[r²SCAN] near-interface O vacancy with added NH, for a-SiO2 on a-InGaZnO4, within non-crystalline SiO2, 0.3 Å from interface no. 1 (remark: one site in one model; one charge is only metastable; the passivant doesn't stay bonded at the defect; includes a wider rearrangement of the stack; an unsure charge correction; the same calculation in HSE06 missed its lab check): (+4/+3) charge transition level above the VBM of amorphous InGaZnO4 = -0.36 eV